| crystal | symmetry | theory | remark | result | experiment |
|---|---|---|---|---|---|
| green phase BaGd2CuO5 | - | RPBE | of the electrons alone, at long wavelengths | real part of the refractive index 2.52; n_max − n_min 0.409 | - |
| β-GaS | P6_3/mmc, hexagonal | RPBE | it relaxed far from the starting structure | ε_inf 4.77 | electronic permittivity = 6.7 (hexagonal, in the basal plane) |
| AlBr3 | P2_1/c, monoclinic | LAK | - | lattice parameter a 7.560 Å; unit cell dimension b 6.922 Å; cell parameter along the c axis 10.144 Å; ∠(a, c) 97.01 deg | - |
| frankdicksonite (BaF2) | - | optB88-vdW | - | lattice parameter a 6.196 Å | a = 6.2 Å (cF12) |